Computed values

We ran rigid-ion Morse (force field) on orthorhombic ordered Mg<sub>0.4</sub>Zn<sub>0.6</sub>O (Imm2) (-2.25% biaxial strain in the (001) plane) and found that its strain energy E<sub>s</sub> is 3.053 meV/atom and its average of the two in-plane principal stresses (tension taken as positive) is -1.945 GPa.
When rhombohedral ordered Ge<sub>0.125</sub>Si<sub>0.875</sub> (R3m) (-1.5% biaxial strain in the (0001) plane) is calculated with PBEsol, the strain energy E<sub>s</sub> is 6.349 meV/atom and the average of the two in-plane principal stresses (tension taken as positive) is -3.358 GPa.
When tetragonal ordered Hf<sub>0.5</sub>Zr<sub>0.5</sub>Ge<sub>0.5</sub>Si<sub>0.5</sub>O<sub>4</sub> (I-4) (+2.25% uniaxial strain along [100], other dimensions held) is calculated with PBE (remark: doubtful), the strain energy E<sub>s</sub> is 5.901 meV/atom.
When hexagonal LiMg<sub>2</sub> (P6<sub>3</sub>/mmc) (+2% uniaxial strain along [0001], other dimensions held) is calculated with PET-OMat-S (machine-learned potential), the strain energy E<sub>s</sub> is 1.514 meV/atom and the applied uniaxial stress (σ > 0 for tension) is 1.089 GPa.
We ran SevenNet-0 (machine-learned potential) on KLaAu4O8 (I-4) (+1% biaxial strain in the (001) plane) and found that its strain energy E<sub>s</sub> is 1.098 meV/atom and its average of the two in-plane principal stresses (tension taken as positive) is 1.149 GPa.
We ran PET-OMat-S (machine-learned potential) on orthorhombic Sc<sub>2</sub>PBr<sub>2</sub>Cl (Pmmm) (-2% biaxial strain in the (010) plane) and found that its strain energy E<sub>s</sub> is 9.246 meV/atom and its average of the two in-plane principal stresses (tension taken as positive) is -3.209 GPa.
When orthorhombic Ca<sub>3</sub>GeS (Imma) (-1.5% uniaxial strain along [010]) is calculated with r²SCAN, the strain energy E<sub>s</sub> is 0.958 meV/atom and the applied uniaxial stress (σ > 0 for tension) is -0.732 GPa.
When rutile iridium oxide (-2% biaxial strain in the (110) plane) is calculated with PET-MAD-S 1.6 (machine-learned potential), the strain energy E<sub>s</sub> is 20.11 meV/atom and the average of the two in-plane principal stresses (tension taken as positive) is -15.63 GPa.
When trigonal silicon diselenide (P3<sub>1</sub>21) (-1% biaxial strain in the (0001) plane) is calculated with RPBE, the strain energy E<sub>s</sub> is 0.473 meV/atom and the average of the two in-plane principal stresses (tension taken as positive) is -0.447 GPa.
When tetragonal BeFeNi<sub>2</sub> (P4/mmm) (+1.5% biaxial strain in the (001) plane) is calculated with PET-OMat-S (machine-learned potential), the strain energy E<sub>s</sub> is 3.149 meV/atom and the average of the two in-plane principal stresses (tension taken as positive) is 3.209 GPa.
When TaW2 (Fmmm) (-2% uniaxial strain along [100]) is calculated with SevenNet-l3i5 (machine-learned potential), the strain energy E<sub>s</sub> is 3.979 meV/atom and the applied uniaxial stress (σ > 0 for tension) is -3.753 GPa.
We ran PET-OMat-S (machine-learned potential) on trigonal ordered InAs<sub>0.5</sub>P<sub>0.5</sub> (P3m1) (+1% biaxial strain in the (0001) plane) and found that its strain energy E<sub>s</sub> is 2.011 meV/atom and its average of the two in-plane principal stresses (tension taken as positive) is 1.134 GPa.
When rhombohedral MoSTe (R3m) (-2.4% biaxial strain in the (0001) plane, other dimensions held) is calculated with optB88-vdW, the strain energy E<sub>s</sub> is 17.24 meV/atom and the average of the two in-plane principal stresses (tension taken as positive) is -5.528 GPa.
When rock-salt scandium nitride (Fm-3m) (+2% biaxial strain in the (001) plane) is calculated with SevenNet-l3i5 (machine-learned potential), the strain energy E<sub>s</sub> is 11.00 meV/atom and the average of the two in-plane principal stresses (tension taken as positive) is 7.298 GPa.
When monoclinic InGaScAlO<sub>6</sub> (Cm) (+1.5% uniaxial strain along [010]) is calculated with PBEsol, the strain energy E<sub>s</sub> is 1.784 meV/atom and the applied uniaxial stress (σ > 0 for tension) is 3.702 GPa.
When triclinic ordered LiAl<sub>0.25</sub>Ga<sub>0.75</sub>O<sub>2</sub> (P1) (-2.4% biaxial strain in the (001) plane) is calculated with PBEsol, the strain energy E<sub>s</sub> is 6.406 meV/atom and the average of the two in-plane principal stresses (tension taken as positive) is -3.662 GPa.
We ran r²SCAN on trigonal InGa<sub>5</sub>As<sub>6</sub> (P3m1) (-3% uniaxial strain along [0001], other dimensions held) and found that its strain energy E<sub>s</sub> is 11.03 meV/atom and its applied uniaxial stress (σ > 0 for tension) is -5.100 GPa.
When monoclinic ordered Hf<sub>0.75</sub>Zr<sub>0.25</sub>S<sub>2</sub> (C2/m) (+1.6% uniaxial strain along [001], other dimensions held) is calculated with PBE+D3(BJ), the strain energy E<sub>s</sub> is 2.230 meV/atom and the applied uniaxial stress (σ > 0 for tension) is 2.211 GPa.
We ran PBEsol on monoclinic ordered Hf<sub>0.25</sub>Ti<sub>0.75</sub>O<sub>2</sub> (Cm) (+6.75% shear strain between [100] and [010]) and found that its strain energy E<sub>s</sub> is 6.386 meV/atom and its shear stress component is 2.461 GPa.
We ran MACE-MPA-0+D3(BJ) (machine-learned potential) on Mg3Zn5O8 (P3m1) (-1% biaxial strain in the (11-20) plane) and found that its strain energy E<sub>s</sub> is 1.273 meV/atom and its average of the two in-plane principal stresses (tension taken as positive) is -1.666 GPa.
When rhombohedral MgZn<sub>6</sub>O<sub>7</sub> (R3m) (+1% biaxial strain in the (0001) plane) is calculated with rigid-ion Morse (force field), the strain energy E<sub>s</sub> is 1.814 meV/atom and the average of the two in-plane principal stresses (tension taken as positive) is 2.452 GPa.
We ran rigid-ion Morse (force field) on tetragonal ordered Ba<sub>0.5</sub>Sr<sub>0.5</sub>TiO<sub>3</sub> (P4mm) (-1.6% uniaxial strain along [110]) (remark: doubtful) and found that its strain energy E<sub>s</sub> is 2.525 meV/atom and its applied uniaxial stress (σ > 0 for tension) is -4.096 GPa.
We ran optB88-vdW on tetragonal Ga<sub>2</sub>AlPAs<sub>2</sub> (I-4m2) (+2% biaxial strain in the (001) plane) and found that its strain energy E<sub>s</sub> is 6.256 meV/atom and its average of the two in-plane principal stresses (tension taken as positive) is 2.110 GPa.
We ran PET-OMAD-S (machine-learned potential) on monoclinic Ga<sub>2</sub>NP (Cm) (+1% uniaxial strain along [001]) and found that its strain energy E<sub>s</sub> is 0.763 meV/atom and its applied uniaxial stress (σ > 0 for tension) is 1.567 GPa.